* Ti-site Re in amorphous TiSi, mean value over the sites sampled: r2SCAN (remark: not checked against measurements; a learned potential made the glass; sites were chosen for an easy hop of the host's atom) Em (hop into adjacent Ti vacancy) 1.30 eV
* hydroxylated α-cristobalite SiO₂(101) with 4.9 single silanols per nm², reaction O-Mn(EtCp)* + NH3 → O-Mn(NH2)* + EtCpH (co-reactant's ligand exchange; following O-H* + Mn(EtCp)2 → O-Mn(EtCp)* + EtCpH; the grafted Mn is bonded to one O and one OH of the surface), 1.63 nm² simulation cell: ωB97M-V//r2SCAN+rVV10 (remark: not checked against measurements; other bonds change too) overall reaction energy, from separated reactants to separated products -0.07 eV, product-complex energy relative to the separated reactants (products adsorbed, not yet desorbed) -1.03 eV, E_des of the gaseous product 0.96 eV
* non-crystalline In-Zn oxide of metal composition In:Zn = 5:1, O atom (bonded to 3 In; to 4 In without the defect; 1.81 Å from the defect) at an O vacancy (charge +2; the missing O was bonded to 3 In; nearest metals In at 1.9 Å, In at 2.0 Å, In at 2.2 Å, In at 3.7 Å and In at 3.9 Å): r2SCAN (remark: such values missed their lab check; a learned potential made the glass) C_Q(¹⁷O) 5.39 MHz, EFG asymmetry parameter η 0.49
* Ta(CH₃OH)(CH₃O)(NH₂)* → Ta(CH₃O)(NH₂)* + CH₃OH* on TaN(10-11) (ε phase, N-term.): harmonic transition-state theory on optB88-vdW//rev-vdW-DF2 (remark: the same calculation in rev-vdW-DF2 missed its lab check on barriers) log10(k1/s⁻¹), forward step, T = 200 °C 7.8, log10(k1/s⁻¹), forward step, T = 300 °C 9.0, log10(k1/s⁻¹), forward step, T = 400 °C 9.8, log10 of the backward rate constant in site⁻¹ s⁻¹ at 300 °C and unit coverages 4.8
* hydroxylated α-Al₂O₃(0001) with a bridging OH density of 15.3 nm⁻², band of the antisymmetric C-H stretch of CH3 bonded to Si (the lower in wavenumber of 2 such; 2 modes per cell) at the reacting site after the step O-H* + O-SiMe2(NMe2)* → (O)2SiMe2* + HNMe2 (earlier: SiMe2(NMe2)2 binds at O-H and loses NMe2 as HNMe2), slab model with a cell area of 1.4 nm²: r2SCAN+rVV10 (remark: such values missed their lab check in r2SCAN+rVV10; the product may have lower forms) ω_harm (lowest mode of the band) 3066 cm^-1, highest harmonic frequency in the band 3079 cm^-1, harmonic wavenumber for polarization perpendicular to the surface 3078 cm^-1, harmonic vibrational wavenumber for polarisation in the surface plane 3072 cm^-1
* [GeOF(OH)]²⁻(aq), trigonal-pyramidal coordination, total spin 0: B3LYP-D4/C-PCM with 12 explicit outer waters d_avg(Ge–F) 1.969 Å, d_avg(Ge=O) 1.788 Å, mean bond length ⟨Ge–OH⟩ 1.957 Å, number of H-bonds donated by the solute to the outer waters 0.00, number of H-bonds accepted by the solute from the outer waters 6
* In-Ga-Zn oxide (amorphous, 5:1:3 metal atomic ratio), O atom (bonded to 4 In; to 3 In without the defect; 3.98 Å from the defect) at an O vacancy holding one H (charge -1; as H on metal; the missing O was bonded to 3 In and 1 Zn; nearest metals In at 1.6 Å, In at 2.0 Å, Zn at 2.1 Å, In at 2.7 Å and In at 3.4 Å): r2SCAN (remark: such values missed their lab check; a learned potential made the glass; it may ionize in a larger cell; metals trap two of the electrons, and in HSE06 such forms are almost never as stable as charge +1) C_Q(¹⁷O) 3.45 MHz, EFG asymmetry parameter η 0.36
* the gas-phase dissociative ionization e⁻ + TiCl4(PH3) → TiCl3(PH3)⁺ + Cl + 2 e⁻: CCSD(T)//ωB97X-D3(BJ) (remark: not checked against measurements; some of this molecule's thresholds have a large triples correction) thermochemical reaction threshold ΔE(0 K) 10.75 eV
* S/Ag(100) (single adatom): transition-state theory on r2SCAN+rVV10 (remark: this method missed its lab check on barriers) rate constant k_hop(25 °C) per path, easiest direction 0.033 s⁻¹, rate constant k_hop(100 °C) per path, easiest direction 22 s⁻¹, rate constant k_hop(250 °C) per path, easiest direction 37000 s⁻¹, rate constant k_hop(400 °C) per path, easiest direction 2.2e+06 s⁻¹
* gaseous Mo(C2H4)(CO), name: carbonyl(ethylene)molybdenum: binary-encounter-Bethe (BEB) theory on G0W0 levels//ωB97X-D3(BJ) (remark: not checked against measurements; a ground state's spin is unsure) total electron ionization cross section at 8 eV 0.339 Å², total electron ionization cross section at 10 eV 1.64 Å², total electron ionization cross section at 12 eV 3.06 Å², total electron ionization cross section at 15 eV 5.07 Å², total electron ionization cross section at 20 eV 8.41 Å², total electron ionization cross section at 30 eV 12.9 Å²
* a single Al adatom at a B step (with a triangular microfacet) of Ir(111): PBEsol (remark: the same calculation in r2SCAN+rVV10 missed its lab check on barriers) hop barrier on the terrace at the top of the step 0.264 eV, step-edge diffusion barrier (hopping along the step's foot) 0.307 eV, energy barrier for an adatom at the upper step edge to hop down to the lower terrace 0.321 eV, ESB for a descending hop (descent transition state relative to terrace transition state) 0.054 eV, interlayer diffusion barrier by the exchange (push-out) mechanism, from the upper step edge 0.755 eV, Ehrlich-Schwoebel (ES) barrier, exchange mechanism, as descent saddle minus terrace saddle 0.488 eV
* H₂* dissociation to 2 H* on PF₃/Mo(110) at a coverage of 3.6 PF₃/nm², periodic surface cell of 1.12 square nanometres: rev-vdW-DF2 r‡(H–H), breaking bond 1.03 Å, ν‡ (magnitude of the imaginary frequency, fixed slab) 611 cm^-1, net charge on the adsorbate at the saddle point (Bader partitioning) -0.28 e, ZPE correction to the forward barrier -0.09 eV
* Al₂O₃ film on the GaN(0001) substrate, N atom (bonded to 1 N at 1.52 Å and 3 Ga at 2.02 to 2.10 Å; 1.6 Å from the defect's centre; 6.4 Å into the GaN from the interface at the N face (000-1) of GaN) at a Ga vacancy (charge +3; 6.1 Å into the GaN from the interface at the Ga face (0001) of GaN) in a stack: PBEsol ΔSCF on HSE06 geometries (remark: atoms' shifts narrowly missed their lab check; one small model of the interface; the glass has partly ordered; atoms move off their sites) N 1s core-level shift relative to the same atom in the defect-free structure 2.02 eV, initial-state term of ΔEB(N 1s) relative to the same atom in the defect-free model 2.24 eV, final-state (screening) contribution to the N 1s binding energy shift relative to the same atom in the defect-free structure -0.22 eV
* NiAl (Pm-3m), randomly placed W atoms on Al sites, 2.8 per 100 lattice sites, or 6% of the Al sites: LDA on PBEsol geometries density of states at the Fermi level 0.43 states/(eV atom)
* sphalerite zinc selenide, Zn-site Bi: r2SCAN with HSE06 band edges + a polaron self-interaction correction (remark: such peaks were too low in GaN) peak emission energy Eem for hole capture at charge 0 (if radiative) 1.35 eV
* non-crystalline Ga-Zn oxide of metal composition Ga:Zn = 1:5, O atom (bonded to 4 Zn; 3.00 Å from the defect) at an O vacancy (charge 0; the missing O was bonded to 4 Zn; nearest metals Zn at 1.5 Å, Zn at 1.8 Å, Zn at 1.9 Å, Zn at 2.5 Å and Zn at 3.3 Å): LAK on r2SCAN geometries (remark: such values missed their lab check; a learned potential made the glass) C_Q(¹⁷O) -1.98 MHz
* scandium trialuminide (Al₃Sc) (Pm-3m, cubic), titanium atoms randomly occupying scandium lattice sites, 2.9 defects per 100 lattice sites, i.e. 12% of the Sc sublattice: PBEsol minimum Ti–Ti nearest-neighbor distance 4.04 Å, minimum interatomic distance r_min for Ti-Sc pairs 4.03 Å, minimum interatomic distance r_min for Ti-Al pairs 2.81 Å, minimum Sc–Sc nearest-neighbor distance 4.01 Å, minimum interatomic distance r_min for Sc-Al pairs 2.85 Å, minimum Al–Al nearest-neighbor distance 2.79 Å
* bare Ge(100), with buckled dimers (p(2×2)), C atom (bonded to H and 2 C; one of 2 alike) of intact adsorbed thiophene, coverage 0.78 per nm²: r2SCAN ΔSCF on r2SCAN+rVV10 geometries (remark: not checked against measurements; less sure, as electrons probably drifted into a level that the hole pulls down) core-level C 1s binding-energy shift (relative to C bonded to H and 2 C in gaseous thiophene) -1.47 eV, final-state (screening) part of the C 1s shift (relative to C bonded to H and 2 C in gaseous thiophene) -2.27 eV
* β-Si₃N₄(0001) with 6.0 Si-H and 6.0 NH per nm², etch step (*N)2(*NH)SiH + HF(g) + H2O(g) → (*N)(*NH)SiHF + *NH + H2O(g) (HF breaking the Si-N back bond (to *N), with H2O as the proton's relay), lateral cell size: 1.50 nm²: HSE06-D3(BJ)//r2SCAN+rVV10 with a ωB97M-V cluster correction (remark: not checked against measurements) total adsorption energy of the two co-adsorbed reactants (negative for exothermic adsorption) -0.90 eV, energy of the separated products relative to the separated reactants 0.01 eV, adsorbed product complex energy with respect to the isolated reactants -0.30 eV
* amorphous Ga₂O₃, O atom (bonded to 3 Ga; 3.41 Å from the defect) at an O vacancy (charge +2; the missing O was bonded to 3 Ga; nearest metals Ga at 2.4 Å, Ga at 2.5 Å, Ga at 2.7 Å, Ga at 3.1 Å and Ga at 3.7 Å): LAK on r2SCAN geometries (remark: such values missed their lab check; a learned potential made the glass; includes a lasting rearrangement of the glass) C_Q(¹⁷O) -4.66 MHz
* m-ZrO₂(-111) fluorinated to 18.0 F per nm², reaction Zr* + 4 F* + 4 H2(g) → Zr vacancy + ZrH4(g) + 4 HF(g) at a top Zr atom (originally bonded to 6 F; already out on the surface, 6.4 Å from its lattice site), with surface reconstruction, 1.33 nm² surface cell: r2SCAN+rVV10 (remark: this method missed its lab check on which materials etch; the surface has many rebuilt forms, and lower ones may exist; the surface is metastable, as it has a lower form) net reaction energy per atom removed 12.22 eV
* polar orthorhombic Hf₀.₅Zr₀.₅O₂ (space group Pca2_1) with 6.25% of the cations replaced by Sr and 6.25% by W, cell and ions relaxed to zero stress, single Hf₁₄Zr₁₄Sr₂W₂O₆₄ SQS cell: r2SCAN+rVV10 (remark: not checked against measurements) Hill-averaged bulk modulus 194 GPa, shear modulus G (VRH) 100 GPa
* gaseous NbO(OH)(OiPr)2⁺, doublet, cation of: hydroxodiisopropoxooxoniobium: ωB97X-D3(BJ) center-to-ligand d_min(Nb–O) 1.685 Å, center-to-ligand d_max(Nb–O) 2.094 Å, smallest O–Nb–O bond angle 102 deg, max. bond angle O-Nb-O 113 deg
* gas-phase dissociative ionization e⁻ + Co(CO)(NO)(py) → Co(CO)(py) + NO⁺ + 2 e⁻, py: pyridine: PBE0-D3(BJ)//ωB97X-D3(BJ) (remark: not checked against measurements) thermochemical reaction threshold ΔE(0 K) 11.38 eV
* an extra Ni atom in amorphous Zr2Al2O7, charge +1, Fermi level at mid-gap, mean over cells' lowest sites: r2SCAN+rVV10 on r2SCAN geometries (remark: not checked against measurements; a learned potential made the glass) solution energy relative to bulk Ni 0.93 eV, solution energy relative to an isolated Ni atom -3.92 eV
* an extra Cl atom in amorphous Ta75Si25, in one cell, at the highest saddle of the easiest endless path, with nearby atoms Ta 2.33, Ta 2.34, Ta 2.40, Ta 2.41, Ta 2.95 Å away, without zero-point energy: PBEsol on rescaled r2SCAN geometries (remark: not checked against measurements; a most stable site has a host atom moved to another place, and a lower one may have been missed; for H in metallic glasses such barriers are mostly above the measured ones; a learned potential made the glass) diffusion activation energy 2.13 eV
* dinickel silicide (Ni₂Si) (Pnma, orthorhombic), Ni-site Y, lowest-energy inequivalent site: RPBE on r2SCAN geometries (remark: not checked against measurements) solution energy of Y relative to bulk Y and bulk Ni 1.72 eV
* zircon-type hafnium silicate, Mn at an interstitial site: r2SCAN dNN(Mn–O) at q = -2 1.97 Å, dNN(Mn–O) at q = -3 2.01 Å
* Ge–Ge bond-breaking reaction of NH₄⁺/HF₂⁻ with GeH(OH)₂-GeH₃, a cluster model for germanium, in water, 1 M pre-complexed etchant, +3 explicit H2O, associative route: r2SCAN-D4/SMD//B3LYP-D4 (remark: this method missed its lab check; ωB97M-V's barriers for Ge and SiGe are far above those from measured etch rates) Gibbs free energy barrier at 25 °C (largest rise from the reactants or any preceding minimum) 127.5 kJ/mol, log10 of the per-bond transition state theory rate in s⁻¹ at 25 °C with 1 M preformed etchant complex -9.5
* titanium (Ti) (P6₃/mmc, hexagonal), isolated [2-1-10] nanowire with a diameter of 0.47 nm, made, longitudinal transport at 300 K, 3 atoms per period: RPBE on rescaled r2SCAN geometries (remark: not checked against measurements) ballistic conductance at E − EF = -0.2 eV 2.90 G₀, ballistic conductance at E − EF = -0.1 eV 2.52 G₀, ballistic conductance at E − EF = +0.1 eV 3.29 G₀, ballistic conductance at E − EF = +0.2 eV 3.58 G₀
* aminated m-HfO₂(001) surface with bridging NH₂ and bridging OH coverages of 3.8 and 3.8 nm⁻², respectively, surface N atom (bonded to 3 H and Hf; 1.0 Å above the adsorbate-free surface's top heavy atom) beside reacted H2O (split into OH (on Hf) and H (on N)), adsorption density 0.95 nm⁻²: HSE06 ΔSCF on r2SCAN+rVV10 geometries (remark: its lab check passed, but had no case like this; the surface is metastable, as it has a lower form; other products may be lower) N 1s binding energy (referenced to the vacuum level of the adsorbate-free surface, calibrated to one measured line) 405.13 eV
* TS3 (Si(OH)₂F-OSiH₃ + H₃PO₄, Si–O cleavage path, SiO₂ cluster model, aq.), no further explicit waters, etchant at 1 mol/L, associative path; at this point: Si-O breaks: B3LYP-D4/C-PCM Si-O bond distance (bond to the leaving group) 2.163 Å, modulus of the imaginary frequency ωi 73 cm^-1